| Compound | Space group | Functional | Remark | Formation energy referenced to the P4/mmm phases of Ba₂ZrSnO₆ and Sr₂ZrSnO₆ [meV/atom] |
|---|---|---|---|---|
| ordered Ba₀.₅Sr₁.₅ZrSnO₆ | I4mm | r2SCAN meta-GGA | doubtful: the cell and its end members may not have kept one structure | 0.751 |